Calculations on monoclinic Ag2AuCu2In7 in P2, no. 3 with r²SCAN yield a d_min(Au–first shell) of 2.822 Å and a maximum distance from Au to its first-shell neighbors of 3.645 Å.

With PBEsol, we obtain for tetragonal AuCs2F4 in I4/mmm, no. 139 (remark: doubtful) a d_min(Au–first shell) of 2.071 Å.

With PBE, we obtain for Au6In4SnBi in C2/m a d_min(Au–first shell) of 2.873 Å and a maximum distance from Au to its first-shell neighbors of 3.267 Å.

Calculations on monoclinic Au2In3PdSn6 in Cm, no. 8 with PBEsol yield a d_min(Au–first shell) of 2.809 Å and a maximum distance from Au to its first-shell neighbors of 2.944 Å.

Calculations on monoclinic AuInSn3 in Cc, no. 9 with PBE yield a d_min(Au–first shell) of 2.893 Å and a maximum distance from Au to its first-shell neighbors of 2.956 Å.

Calculations on monoclinic AuBr3Na in C2/m, no. 12 with PBE yield a d_min(Au–first shell) of 2.476 Å and a maximum distance from Au to its first-shell neighbors of 2.519 Å.

Calculations on monoclinic AuCuNb2Sc2 in Cm, no. 8 with PBEsol yield a d_min(Au–first shell) of 2.779 Å and a maximum distance from Au to its first-shell neighbors of 3.196 Å.

Calculations on Au4O3S3 in C2 with LDA yield a d_min(Au–first shell) of 2.004 Å and a maximum distance from Au to its first-shell neighbors of 2.326 Å.

Calculations on monoclinic Au3CuSn4 in C2/m, no. 12 with r²SCAN yield a d_min(Au–first shell) of 2.615 Å and a maximum distance from Au to its first-shell neighbors of 2.926 Å.